Computed values

a complex of a Ga vacancy and 2 added H near the a-Al2O3/a-InGaZnO4 interface (2.2 Å from interface 1 on the amorphous InGaZnO4 side) was studied in HSE06 (remark: one site in one model; a metastable level; the glass itself may hold the carrier; includes a wider rearrangement of the stack; this method missed its lab check), where its (+2/+1) charge transition level above the VBM of amorphous InGaZnO4 equals 0.68 eV and its (+1/0) charge transition level above the VBM of amorphous InGaZnO4 equals 2.11 eV. V_O with added N near the a-SiO2/a-InGaZnO4 interface (0.3 Å from interface 1 on the amorphous SiO2 side) was studied in HISS (remark: one site in one model; the passivant doesn't stay bonded at the defect; includes a wider rearrangement of the stack; an unsure charge correction; its depth differs with its charge; the same calculation in HSE06 missed its lab check), where its (+5/+1) charge transition level above the VBM of amorphous InGaZnO4 equals 2.21 eV. Within HSE06, C_O-H complex near the a-HfO2/a-InGaZnO4 interface (1.0 Å from interface 2 on the amorphous InGaZnO4 side) (remark: one site in one model; a metastable level; the glass itself may hold the carrier; the passivant doesn't stay bonded at the defect; includes a wider rearrangement of the stack; an unsure charge correction; this method missed its lab check) is found to have a (+6/+5) charge transition level above the VBM of amorphous InGaZnO4 of 0.66 eV.